Simulation summary

Formula & System & Method & Remark & Result \\
\hline
OSG (SiCOH) with one methyl group per Si atom (modeled as Si$_{22}$C$_{22}$O$_{33}$H$_{66}$) & reaction Si-O + CH3OH → Si-OCH3 + H-O of one molecule with one Si-O bond, at one 1.62 Å bond picked as typical, with the attacked Si bonded to 3 O and 1 C, and the leaving O to 2 Si at an angle of 132° to the bond & transition-state theory on r²SCAN+rVV10 & not checked against measurements; the glass is a bond-switching model; no tunnelling or back reaction & log10(A/s⁻¹) at 25 °C (ZPE term included in A) 13.8; base-10 logarithm of the unimolecular rate constant in s⁻¹ for reaction of the pre-reactive complex at 400 °C -2.4; lg r at 400 °C (reaction frequency r per bond in s⁻¹, gas uptake equilibrated at 1 bar) -6.3; log10(A/s⁻¹) at 400 °C (ZPE term included in A) 12.8; base-10 logarithm of the unimolecular rate constant in s⁻¹ for reaction of the pre-reactive complex at 900 °C 3.8; lg r at 900 °C (reaction frequency r per bond in s⁻¹, gas uptake equilibrated at 1 bar) -1.4 \\
a-La$_2$Hf$_2$O$_7$ & reaction La-O + NH3 → La-NH2 + H-O of one molecule with one La-O bond, at one 2.43 Å bond picked for a low transition state, with the attacked La bonded to 5 O, and the leaving O to 1 Hf and 2 La at angles of 118° and 129° to the bond & transition-state theory on r²SCAN+rVV10 & not checked against measurements; a learned potential made the glass; other bonds change too; the attacked bond doesn't fully break; no tunnelling or back reaction & log10(A/s⁻¹) at 25 °C (ZPE term included in A) 15.1; log10(A/s⁻¹) at 400 °C (ZPE term included in A) 13.9; log10(A/s⁻¹) at 900 °C (ZPE term included in A) 13.6 \\
a-GeSe$_2$ & reaction Se-Se + HCl → Se-Cl + H-Se of one molecule with one Se-Se bond, at one 2.4 Å bond picked for a low transition state, with the attacked Se bonded to 1 Ge and 1 Se, and the leaving Se to 1 Ge and 1 Se at an angle of 94° to the bond & transition-state theory on r²SCAN+rVV10 & not checked against measurements; a learned potential made the glass; the highest of 2 saddles; rough, as the saddle's unstable mode wasn't resolved; no tunnelling or back reaction & log10(A/s⁻¹) at 25 °C (ZPE term included in A) 12.7; base-10 logarithm of the unimolecular rate constant in s⁻¹ for reaction of the pre-reactive complex at 400 °C 3.9; lg r at 400 °C (reaction frequency r per bond in s⁻¹, gas uptake equilibrated at 1 bar) -4.7; log10(A/s⁻¹) at 400 °C (ZPE term included in A) 12.8; base-10 logarithm of the unimolecular rate constant in s⁻¹ for reaction of the pre-reactive complex at 900 °C 7.7; lg r at 900 °C (reaction frequency r per bond in s⁻¹, gas uptake equilibrated at 1 bar) -0.2 \\
a-InGaZnO$_4$ & reaction In-O + NH3 → In-NH2 + H-O of one molecule with one In-O bond, at one 2.13 Å bond picked as typical, with the attacked In bonded to 5 O, and the leaving O to 1 Ga, 2 Zn and 1 In at angles of 110°, 114° and 116° to the bond & transition-state theory on r²SCAN+rVV10 & not checked against measurements; a learned potential made the glass; other bonds change too; includes the molecule's move from another atom, where it may react more easily; rough, as the saddle's unstable mode wasn't resolved; no tunnelling or back reaction & log10(A/s⁻¹) at 25 °C (ZPE term included in A) 14.2; log10(A/s⁻¹) at 400 °C (ZPE term included in A) 13.5; log10(A/s⁻¹) at 900 °C (ZPE term included in A) 13.3 \\